First-principles data

| compound | space group | case | theory | remark | isotropic ²⁹Si hyperfine coupling a [MHz] | axial ²⁹Si hyperfine coupling b (A∥ = a + 2b) [MHz] |
|---|---|---|---|---|---|---|
| α-quartz silica | #154 | Ge–Li complex (Ge_Si–Li_i), charge 0, spin 1/2, about C1 symmetry, nucleus: Si with 4 O at 1.61 to 1.63 Å, 3.3 Å from the atom with the most spin | DD-PBE0 on HSE06 geometries | this charge is never the stable one; the isotropic part lacks core polarization | -8.72 | -0.59 |
| 3C-silicon carbide | - | substitutional Mn impurity at the Si site (Mn_Si), 3C polytype, charge -1, spin 2, about Cs symmetry, nucleus: Si with 4 C at 1.83 to 1.89 Å, 3.11 Å from the atom with the most spin | HSE06 | the isotropic part lacks core polarization | -7.05 | -0.50 |
| diamond cubic silicon | #227 | Sn–Ni complex (Sn_Si–Ni_i), charge +1, spin 1/2, about Cs symmetry, nucleus: Si with 4 Si at 2.34 to 2.47 Å and 1 Ni at 2.37 Å, 2.37 Å from the atom with the most spin, mean of 2 alike | HSE06 | sensitive to the k-mesh; the isotropic part lacks core polarization | 8.22 | -3.09 |
| zircon-type ZrSiO4 | - | vacancy–H complex (V_O–H_i), charge 0, spin 1/2, about Cs symmetry, nucleus: Si with 4 O at 1.63 Å, 3.62 Å from the atom with the most spin | PBEsol on HSE06 geometries | this charge is never the stable one; the isotropic part lacks core polarization | -39.6 | -0.64 |
| Si2N2O | Cmc21 | Al on Si's site next to O on N's site, charge -1, spin 1/2, about C1 symmetry, nucleus: Si with 1 O at 1.62 Å and 2 N at 1.74 to 1.75 Å, with the most spin | PBEsol on HSE06 geometries | this charge is never the stable one; the isotropic part lacks core polarization | -882 | -55.1 |
| zinc-blende gallium phosphide | #216 | O–Si complex (O_P–Si_Ga), charge +1, spin 1/2, about Cs symmetry, nucleus: Si with 1 O at 1.64 Å and 3 P at 2.27 to 2.34 Å, part of the defect, 3.9 Å from the atom with the most spin | HSE06 | this charge is never the stable one; the isotropic part lacks core polarization | -11.3 | -2.37 |
| monoclinic ZrO2 | P21/c | Mg on Zr's site next to Si on Zr's site, charge -1, spin 1/2, about C1 symmetry, nucleus: Si with 4 O at 1.60 to 1.68 Å, part of the defect, 3.28 Å from the atom with the most spin | HSE06 | this charge is never the stable one; the isotropic part lacks core polarization | 1.47 | -0.45 |
| HfSiO4 (hafnium silicate) | #141 | Ti–vacancy complex (Ti_Hf–V_Hf), charge -1, spin 1/2, about C1 symmetry, nucleus: Si with 4 O at 1.63 Å, 3.41 Å from the atom with the most spin | r²SCAN on HSE06 geometries | this charge is never the stable one; the isotropic part lacks core polarization | 1.77 | -0.36 |
| wurtzite AlN | P63mc | Si on Al's site next to Ti on Al's site, charge 0, spin 1, about C1 symmetry, nucleus: Si with 4 N at 1.72 to 1.79 Å, part of the defect, 3.17 Å from the atom with the most spin | PBEsol on HSE06 geometries | the isotropic part lacks core polarization | -26.6 | -0.51 |
| beta-Si3N4 | P63/m | Ge on Si's site next to Mg on Si's site, charge -1, spin 1/2, about Cs symmetry, nucleus: Si with 4 N at 1.73 to 1.74 Å, 3.31 Å from the atom with the most spin, mean of 2 alike | DD-PBE0 on HSE06 geometries | the isotropic part lacks core polarization | 2.97 | -0.58 |
| zinc-blende SiGe | F-43m | Co on Si's site, an ordered alloy, charge -1, spin 1, about Cs symmetry, nucleus: Si with 4 Ge at 2.41 to 2.42 Å, 3.9 Å from the atom with the most spin, mean of 2 alike | PBEsol on HSE06 geometries | rough, as it's sensitive to the k-mesh; the isotropic part lacks core polarization | -2.96 | 0.39 |